First-principles data

AM05 predicts that AgScTe$_{2}$ in R3m (remark: doubtful: it includes the strain energy of another functional's geometry) has a ΔH$_{f}$ of -0.76 eV per atom.